bare α-Al2O3(0001), surface Al atom (bonded to 5 O; 1.6 Å below the adsorbate-free surface's top heavy atom) beside reacted MoF6 (split into F4Mo (on Al and O) and 2 × F (on Al)), coverage 0.73 per nm²; HSE06 ΔSCF on r2SCAN+rVV10 geometries (remark: its lab check passed, but had no case like this; other products may be lower); EB(Al 2p3/2) − EB(substrate Al 2p3/2): 0.84 eV